With r²SCAN, we obtain for the (001) surface of LuTiSi (P4/nmm) a work function Φ of 2.88 eV.
Calculations on orthorhombic SrNb2O4 (strontium niobium oxide) (Pnma) with r²SCAN yield an E_f of -2.61 eV per atom.
Calculations on orthorhombic CoMnO2 (cobalt manganese oxide) (Pna21) with r2SCAN+U yield an E_f of -1.60 eV per atom.
Calculations on the (21-30) surface of HfCo3B2 (P6/mmm) (no spin) with r²SCAN yield a surface energy γ of 3.24 J/m².
With r²SCAN, we obtain for a (110) slab of tetragonal Sc5Ir4Si10 (scandium iridium silicide) (P4/mbm) a r²SCAN adsorption energy E_ads of molecularly adsorbed H2 of -0.29 eV.
Calculations on monoclinic Sr2YTaO6 (strontium yttrium tantalate) (P21/c) with r²SCAN yield a theoretical density of 6.38 g/cm³, a decomposition energy ΔEd (compound minus competing phases) of -45 meV per atom and an E_coh per atom of 6.74 eV per atom.
With HSE, we obtain for NdRhO3 (P21/m) (remark: 4f levels left out) a computed Eg of 2.45 eV.
When BaZrO3 (Pm-3m) is measured, the smallest direct gap is 5.3 eV (cubic perovskite, Γ-Γ). Calculations on cubic BZO with HSE yield a computed smallest direct gap of 4.97 eV.
With r²SCAN, we obtain for rhombohedral CaRhO3 (calcium rhodium oxide) (R-3) (remark: the magnetic order is undecided) a largest local moment of 0.50 μB, a magnetic polarization J of 0.19 T, an absolute spin polarisation at the Fermi level of 99 % and an energetic preference for ferromagnetism over the lowest-lying alternative ordering of 1 meV per magnetic atom.
With r2SCAN+U+rVV10, we obtain for spinel-type dilithium molybdate a weighted surface energy of the Wulff shape of 0.70 J/m², a Wulff shape flatness of 1, an equilibrium crystal shape (ECS) elongation of 1, a sphericity of the Wulff shape of 0.94 and a 5 nm particle formation energy of -2.156 eV per atom.
With r²SCAN, we obtain for trigonal MgTi2N3 (magnesium titanium nitride) (P-3m1) an E_f of -1.70 eV per atom.
With r²SCAN, we obtain for Ru2TlAs2 (I4/mmm) an E_f of -0.16 eV per atom.
Calculations on a (010) slab of orthorhombic ZnGaSbTe (Pmn21) with r2SCAN+rVV10 yield a surface energy γ of 0.42 J/m².
With r²SCAN, we obtain for Sc4Hf2C4NBr (P-3m1) a modulus of elasticity in shear of 102 GPa and a modulus of elasticity of 248 GPa.
With r²SCAN, we obtain for orthorhombic CuPt2Ru2IrO12 (Cmmm) a modulus of elasticity in shear of 92 GPa and a modulus of elasticity of 245 GPa.
Calculations on orthorhombic Cd14GeTe16 (Pmm2) with r2SCAN+rVV10 yield a theoretical density of 5.75 g/cm³, a decomposition energy ΔEd (compound minus competing phases) of 24 meV per atom and an E_coh per atom of 2.47 eV per atom.
With r2SCAN+rVV10, we obtain for triclinic K4MgO3 (potassium magnesium oxide) (P-1) a magnetic moment of 0.00 μB per atom.
Calculations on a (10-10) slab of hexagonal ScGaO3 (scandium gallium oxide) (P63cm) with r²SCAN yield a surface energy γ of 1.36 J/m².
Calculations on hexagonal CsHf8Sb4Te8 (P-6m2) with r2SCAN+rVV10 yield a theoretical density of 6.98 g/cm³, a decomposition energy ΔEd (compound minus competing phases) of 35 meV per atom, an E_coh per atom of 4.92 eV per atom and a density of states at the Fermi level of 0.44 per eV per atom.
With r²SCAN, we obtain for a (21-31) slab of rhombohedral BeB2O4 (R-3) a surface energy γ of 1.52 J/m².
Calculations on rhombohedral intermetallic KLi2Pt6Al12 (R-3m) with r²SCAN yield a weighted surface energy of the Wulff shape of 0.36 J/m², a relative area of the most exposed facet family in the Wulff construction of 80 %, a Wulff shape flatness of 7.28, an equilibrium crystal shape (ECS) elongation of 1, a sphericity of the Wulff shape of 0.51 and a 5 nm particle formation energy of -0.795 eV per atom.
With r²SCAN, we obtain for a (001) slab of triclinic La6TeI10 (P-1) a r²SCAN adsorption energy E_ads of molecularly adsorbed H2 of -0.16 eV.
With r²SCAN, we obtain for rhombohedral Sc2In2S (scandium indium sulfide) (R-3m) a theoretical density of 5.17 g/cm³, a decomposition energy ΔEd (compound minus competing phases) of 103 meV per atom, an E_coh per atom of 4.19 eV per atom and a density of states at the Fermi level of 0.56 per eV per atom.
Calculations on Tc2NiRu (Cmcm) with r²SCAN yield a theoretical density of 11.34 g/cm³, a decomposition energy ΔEd (compound minus competing phases) of 13 meV per atom, an E_coh per atom of 5.94 eV per atom and a density of states at the Fermi level of 0.71 per eV per atom.